DFT results

## cadmium(II) sulfide (CdS) in P63mc, Mn substituting for Cd at the I2 intrinsic stacking fault on (0001), charge 0
DFT-r2SCAN results
QTAIM charge of Mn in the site adjacent to the fault plane: 1.24 e
nearest-neighbour distance of Mn at the site closest to the fault plane: 2.435 Å
Q_Bader(Mn), far from the fault: 1.24 e
distance between Mn and its closest neighboring atom, far from the fault: 2.435 Å
relaxation volume Ω_rel in the bulk-like region distant from the fault: -7.6 Å3

## m-HfO2 (-111) slab in vacuum (P21/c, 8 cation layers), with 4 H2O taken up on each face per 44 Å² cell
r2SCAN+rVV10 results
remark: not checked against measurements
avg. bond length (cation layer no. 1 from the surface, top/bottom avg.): 2.134 Å
avg. bond length (cation layer no. 2 from the surface, top/bottom avg.): 2.125 Å
avg. bond length (cation layer no. 3 from the surface, top/bottom avg.): 2.125 Å
avg. bond length (cation layer no. 4 from the surface, top/bottom avg.): 2.125 Å

## SiCl4/(2×1)-O/Mo(110) with half a monolayer of threefold-site O, coverage 0.89 per nm², intact
r2SCAN+rVV10 results
remark: at best metastable, as a reacted form is lower in r2SCAN+rVV10
shortest nonbonded distance from Cl of the adsorbed species to Mo of the substrate surface: 3.45 Å
largest Si-Cl bond length change, adsorbed minus free molecule: 0.013 Å

## a Si dangling bond (backed by three N) with added Br near the interface of SiO2 on Si3N4, 2.0 Å into the amorphous Si3N4 from interface 1
HISS results
remark: one site in one model; the site was built around H, so may be tight; a lower structure may be missing; not checked against measurements
binding energy of Br relative to a free Br atom (positive if bound), charge state 0 before and after binding: 3.67 eV
E_bind of Br (isolated-atom reference, positive = stable against loss of the atom), EF at the amorphous Si3N4 VBM: 2.15 eV
energy gain on capture of a free Br atom (positive if bound), Fermi level at the centre of the a-Si3N4 gap: 3.67 eV
dissociation energy for release of a free Br atom, EF = E_CBM of a-Si3N4: 1.81 eV

## In-Ga-O in the amorphous phase (In:Ga at. ratio 3:1), O atom (bonded to 1 In and 2 Ga; 2.87 Å from the defect) at interstitial H (charge +1; as a hydroxyl; nearest metals In at 2.8 Å, Ga at 2.9 Å, In at 2.9 Å, In at 3.1 Å and In at 3.1 Å)
HSE06 on r2SCAN geometries results
remark: such values missed their lab check; a learned potential made the glass; includes a lasting rearrangement of the glass
¹⁷O QCC (C_Q): 5.90 MHz

## O-deficient, Yb-doped monoclinic HfO2 (P21/c), 12.5% of cation sites holding Yb and 3.12% of O sites empty for charge neutrality, stress-free, one quasi-random Hf28Yb4O62 cell
DFT-PBEsol results
remark: not checked against measurements
E − E_Pca2_1: -39.4 meV per formula unit

## clean Ru(0001) surface, reaction [C2H5O]* + HfCp(NMe2)3 → NMe2* + [C2H5O]Hf(C5H5)(NMe2)2 (HfCp(NMe2)3 = (cyclopentadienyl)tris(dimethylamido)hafnium) at a full inhibitor layer of ethanol (bound by EtOH → C2H5O* + ½ H2; 5.7 per nm²), less one molecule per cell,, 1.57 nm² cell, gas at 10 Pa
transition-state theory on r2SCAN+rVV10 results
remark: not checked against measurements; from a constrained structure, not a true saddle; the products lie above the transition state; with estimated vibrations
Arrhenius activation energy at 250 °C, relative to the adsorbed state: 0.61 eV
log10 of the first-order pre-exponential factor for reaction of the adsorbed species in s⁻¹ at 250 °C: 8.4
lg(k/s⁻¹) for the reaction starting from the adsorbed state, 250 °C: 2.5
log10 of the backward rate constant (s⁻¹) at 250 °C: 7.3
lg of the reactive collision probability at the surface at 250 °C: -10.9

## zincblende indium(III) phosphide, substitutional B impurity at the In site (B_In), neutral, 1e20 defects/cm³
HSE06 (partly with r2SCAN force constants) + T-matrix and Boltzmann transport results
remark: the same calculation in r2SCAN missed its lab check
decrease in the lattice contribution to the thermal conductivity at room temperature: 60 %
additional thermal resistivity at room temperature: 21 m K/kW

## nitrogen substituted for oxygen at the 180° domain wall on the (11-20) plane of LiNbO3 (space group R3c), the Y wall, charge -1, defect at (0.625, 0.875, 0.25) of the non-polar parent's rhombohedral cell, one defect per 82 Å² of wall
r2SCAN on r2SCAN+rVV10 geometries results
remark: not checked against measurements; the two domains differ here, though by symmetry they shouldn't; uncorrected for its images' field, which can attract the wall
defect binding energy at the domain wall, where positive values favour binding: -0.007 eV
magnitude of the defect energy difference between the two domains: 0.034 eV

## amorphous 1:1:4 indium-gallium-zinc oxide, Zn atom (bonded to 5 O; to 4 O without the defect; 2.40 Å from the defect) at an O vacancy holding two H (charge +2; as one H on metal and a hydroxyl; the missing O was bonded to 4 Zn; nearest metals Zn at 2.0 Å, Zn at 2.3 Å, Zn at 2.3 Å, Zn at 2.3 Å and Zn at 3.5 Å)
DFT-r2SCAN results
remark: such values missed their lab check; a learned potential made the glass
⁶⁷Zn quadrupole coupling constant (C_Q): 27.0 MHz
EFG asymmetry parameter η: 0.63

## gaseous Ru(dmpd)⁻, triplet, anion of: (2,4-dimethylpentadienyl)ruthenium
ωB97X-D3(BJ) results
shortest distance from the central ruthenium atom to a ligand carbon atom: 2.129 Å
center-to-ligand d_max(Ru–C): 2.215 Å

## nickel monoaluminide (NiAl) in Pm-3m, shear displacement by [001] across the (110) plane, under 2% tensile biaxial strain in the plane
DFT-r2SCAN results
remark: not checked against measurements
unstable stacking-fault energy, relaxed only along the normal: 1458 mJ/m²
position of the unstable stacking fault as a fraction of the slip vector (normal relaxation only): 0.5
τ_max (relaxed only along the normal): 16.28 GPa

## isolated system of one neutral krypton atom and one neutral tungsten atom, lowest electronic state found, spin-unrestricted
scalar-relativistic r2SCAN results
net number of unpaired electrons at 0.8 Å: 2
net number of unpaired electrons at 0.9 Å: 2
net number of unpaired electrons at 1 Å: 2
net number of unpaired electrons at 1.1 Å: 0.00
net number of unpaired electrons at 1.2 Å: 0.00
net number of unpaired electrons at 1.3 Å: 0.00

## aluminium nitride (AlN) in P63mc, wurtzite structure, in shear on (11-22) along [-1-123], other stresses relaxed
DFT-r2SCAN results
d_min(Al–N) at peak stress (neighbor pairs of the unstrained lattice): 1.85 Å
d_max(Al–N) at peak stress over pairs that are neighbors at zero strain: 1.96 Å

## O3* → O2* + O* on Rh(111) already carrying 6.0 × 10¹⁴ Cl adatoms/cm², 1.01 nm² cell
rev-vdW-DF2 results
remark: the saddle has no imaginary mode on a rigid slab; the saddle is mainly another motion than the bond's breaking
d(O–O) at the saddle point for the bond being cleaved: 1.49 Å
net charge on the adsorbate at the saddle point (Bader partitioning): -0.77 e
ZPE(TS) − ZPE(reactant state): -0.01 eV

## β-trisilicon tetranitride, complex of the H interstitial and a substitutional Ge impurity at the Si site (H_i–Ge_Si), charge -1, atom: N with 2 Si at 1.70 Å and 1 Ge at 2.03 Å, 1.8 Å from the defect
PBEsol ΔSCF on r2SCAN geometries results
remark: such values missed their lab check
N 1s binding energy shift with respect to the corresponding site in the pristine bulk: -1.48 eV
N 1s BE shift referenced to the mean over N sites in the pristine host: -1.38 eV